Calculations on Pb on the Ta site (Pb_Ta) (next to 4 Mo and 4 W) in orthorhombic ordered TaW0.75Mo0.25 (Pmmm) (1 in every 16 substituted) with r2SCAN+SOC yield a substitution energy of 2.47 eV.
With r2SCAN+rVV10, we obtain for the (100) orthorhombic VWMoGe6 surface (Fmm2) (film thickness 7.0 Å) a net magnetic moment of 0.28 μB per atom.
With r²SCAN, we obtain for the (110) tetragonal AgCu3 surface (P4/mmm) (film thickness 5.7 Å) a surface energy of 1.40 J/m².
With PBEsol, we obtain for the (100) tetragonal LiRaAgAs2 surface (I-4m2) (film thickness 6.9 Å) a work function of 2.76 eV.